Calculated properties

| crystal | system | functional | remark | result |
|---|---|---|---|---|
| non-crystalline InGaZnO4 | O atom (bonded to 1 In and 2 Ga at 1.81 to 2.06 Å), defect-free, quenched sample 4 | HSE06 on r²SCAN geometries | such values missed their lab check; a learned potential made the glass | quadrupole coupling C_Q of ¹⁷O 5.43 MHz |
| amorphous InGaZnO_x (In/Ga/Zn molar ratio 2/2/1) | O atom (bonded to 4 In at 2.08 to 2.19 Å), defect-free, quenched sample 7 | HSE06 on r²SCAN geometries | such values missed their lab check; a learned potential made the glass | quadrupole coupling C_Q of ¹⁷O 1.43 MHz |
| amorphous InGaZnO_x (In/Ga/Zn molar ratio 1/2/1) | O atom (bonded to 2 Ga and 1 Zn; 3.57 Å from the defect) at interstitial H (charge -1; as a hydroxyl; nearest metals Ga at 2.3 Å, In at 2.5 Å, Ga at 2.6 Å, In at 2.8 Å and Ga at 2.9 Å) | r2SCAN | such values missed their lab check; a learned potential made the glass; it may ionize in a larger cell; metals trap two of the electrons, and in HSE06 such forms are almost never as stable as charge +1; includes a lasting rearrangement of the glass | quadrupole coupling C_Q of ¹⁷O 5.31 MHz; field-gradient asymmetry η 0.71 |
| amorphous InGaZnO_x (In/Ga/Zn molar ratio 1/1/2) | O atom (bonded to 1 In and 2 Ga at 1.83 to 2.05 Å), defect-free, quenched sample 5 | LAK on r²SCAN geometries | such values missed their lab check; a learned potential made the glass | quadrupole coupling C_Q of ¹⁷O 4.72 MHz |
| amorphous InGaZnO_x (In/Ga/Zn molar ratio 4/2/3) | O atom (bonded to 2 In and 2 Zn; 3.91 Å from the defect) at interstitial H (charge -1; as H on metal; nearest metals In at 1.9 Å, In at 1.9 Å, Ga at 2.8 Å, Ga at 2.9 Å and In at 3.2 Å) | HSE06 on r²SCAN geometries | such values missed their lab check; a learned potential made the glass; usually not the lowest form at this charge | quadrupole coupling C_Q of ¹⁷O -1.04 MHz |
| amorphous In-Ga-Zn oxide (In:Ga:Zn = 2:1:1) | O atom (bonded to 3 In; 3.27 Å from the defect) at interstitial H (charge -1; as H on metal; nearest metals In at 1.8 Å, Ga at 2.4 Å, In at 2.6 Å, In at 3.2 Å and Zn at 3.4 Å) | HSE06 on r²SCAN geometries | such values missed their lab check; a learned potential made the glass; usually not the lowest form at this charge; includes a lasting rearrangement of the glass | quadrupole coupling C_Q of ¹⁷O -4.59 MHz |
| amorphous In-Ga-O with In:Ga = 2:1 | O atom (bonded to 2 In and 1 Ga; 3.57 Å from the defect) at an O vacancy (charge 0; the missing O was bonded to 1 In and 2 Ga; nearest metals In at 1.7 Å, Ga at 1.8 Å, Ga at 2.5 Å, Ga at 3.3 Å and In at 3.4 Å) | HSE06 on r²SCAN geometries | such values missed their lab check; a learned potential made the glass; includes a lasting rearrangement of the glass | quadrupole coupling C_Q of ¹⁷O -5.64 MHz |
| amorphous InGaZnO_x (In/Ga/Zn molar ratio 4/1/1) | O atom (bonded to 2 In, 1 Ga and 1 Zn; 2.52 Å from the defect) at an O vacancy holding one H (charge -1; as H on metal; the missing O was bonded to 2 In, 1 Ga and 1 Zn; nearest metals Zn at 1.8 Å, In at 1.8 Å, Zn at 2.5 Å, In at 2.7 Å and In at 3.5 Å) | HSE06 on r²SCAN geometries | such values missed their lab check; a learned potential made the glass; it may ionize in a larger cell; metals trap two of the electrons, and in HSE06 such forms are almost never as stable as charge +1; the sign means little, as η is near 1 | quadrupole coupling C_Q of ¹⁷O 3.00 MHz |
| non-crystalline In2O3 | O atom (bonded to 4 In; 3.42 Å from the defect) at interstitial H (charge +1; as a hydroxyl; nearest metals In at 2.6 Å, In at 2.6 Å, In at 2.8 Å, In at 2.8 Å and In at 3.5 Å) | LAK on r²SCAN geometries | such values missed their lab check; a learned potential made the glass | quadrupole coupling C_Q of ¹⁷O -1.86 MHz |
| amorphous InGaZnO_x (In/Ga/Zn molar ratio 3/1/1) | O atom (bonded to 2 In and 2 Zn; 3.89 Å from the defect) at an O vacancy (charge +2; the missing O was bonded to 3 In; nearest metals In at 2.1 Å, In at 2.2 Å, In at 2.3 Å, In at 3.2 Å and In at 3.3 Å) | HSE06 on r²SCAN geometries | such values missed their lab check; a learned potential made the glass | quadrupole coupling C_Q of ¹⁷O 2.98 MHz |
| amorphous In-Ga-O with In:Ga = 3:1 | O atom (bonded to 4 In at 2.12 to 2.22 Å), defect-free, quenched sample 3 | LAK on r²SCAN geometries | such values missed their lab check; a learned potential made the glass; the sign means little, as η is near 1 | quadrupole coupling C_Q of ¹⁷O 2.36 MHz |
| amorphous In-Ga-Zn oxide (In:Ga:Zn = 2:1:2) | O atom (bonded to 2 In, 1 Ga and 1 Zn; to 2 In and 1 Ga without the defect; 3.84 Å from the defect) at interstitial H (charge -1; as a hydroxyl; nearest metals Ga at 2.3 Å, In at 2.4 Å, Zn at 2.7 Å, In at 2.7 Å and Zn at 2.8 Å) | HSE06 on r²SCAN geometries | such values missed their lab check; a learned potential made the glass; it may ionize in a larger cell; metals trap two of the electrons, and in HSE06 such forms are almost never as stable as charge +1; the sign means little, as η is near 1 | quadrupole coupling C_Q of ¹⁷O -2.20 MHz |
| amorphous In-Zn-O with In:Zn = 5:1 | O atom (bonded to 3 In at 2.07 to 2.22 Å), defect-free, quenched sample 2 | r²SCAN with semicore states | such values missed their lab check; a learned potential made the glass | quadrupole coupling C_Q of ¹⁷O 4.16 MHz |
| amorphous InGaZnO_x (In/Ga/Zn molar ratio 2/1/3) | O atom (bonded to 1 In and 3 Zn; 3.91 Å from the defect) at an O vacancy holding one H (charge +1; as H on metal; the missing O was bonded to 1 In, 2 Ga and 1 Zn; nearest metals Ga at 1.8 Å, Zn at 2.0 Å, Ga at 2.3 Å, In at 2.6 Å and In at 3.3 Å) | LAK on r²SCAN geometries | such values missed their lab check; a learned potential made the glass; the sign means little, as η is near 1 | quadrupole coupling C_Q of ¹⁷O -3.01 MHz |
| amorphous InGaZnO_x (In/Ga/Zn molar ratio 5/1/6) | O atom (bonded to 3 In and 1 Zn; 3.77 Å from the defect) at an O vacancy holding two H (charge +2; as one H on metal and a hydroxyl; the missing O was bonded to 3 In; nearest metals In at 2.0 Å, In at 2.3 Å, In at 2.6 Å, In at 2.9 Å and In at 3.3 Å) | LAK on r²SCAN geometries | such values missed their lab check; a learned potential made the glass; the sign means little, as η is near 1 | quadrupole coupling C_Q of ¹⁷O 1.82 MHz |
| amorphous In-Zn oxide (In:Zn = 1:5) | O atom (bonded to 1 In and 3 Zn; 3.79 Å from the defect) at an O vacancy holding two H (charge 0; as two H on metals; the missing O was bonded to 1 In and 3 Zn; nearest metals Zn at 2.0 Å, Zn at 2.1 Å, In at 2.4 Å, Zn at 2.6 Å and Zn at 2.6 Å) | HSE06 on r²SCAN geometries | such values missed their lab check; a learned potential made the glass | quadrupole coupling C_Q of ¹⁷O -2.46 MHz |